Computed values

We ran r2SCAN on La2Fe25P12 in Pbam and found that its magnetic moment is 0.97 μB per atom.

We ran r2SCAN on PdHg₂Na₃O₆ in C2/m and found that its magnetic moment is 0.00 μB per atom.

We ran r2SCAN on La4InSi3 in Pmm2 and found that its magnetic moment is 0.00 μB per atom.

We ran r²SCAN+U on Ni₇CaO₁₂ in Im3̄ and found that its magnetic moment is 0.30 μB per atom.

When Pd₃Ni₂Fe₃ in Pmmm is calculated with r2SCAN, the magnetic moment is 1.48 μB per atom.

When PdLiCl₄ in P2₁/c is calculated with r²SCAN+rVV10, the magnetic moment is 0.00 μB per atom.

When ZnEuB₅O₁₀ in P2₁/c is calculated with r2SCAN, the magnetic moment is 0.35 μB per atom.

When VSn₂BaF₈ in P1̄ is calculated with r²SCAN+U, the magnetic moment is 0.25 μB per atom.